Calculated properties

We ran MS2 on Mg3VO4 (space group Cmmm) (remark: not the ground state) and found that its net magnetic moment μ is 0.38 Bohr magnetons per atom. We ran SCAN+rVV10 on Ca2CsRbSb2 (space group P4mm, no. 99) and found that its mean atomic volume is 41.8 Å³/atom.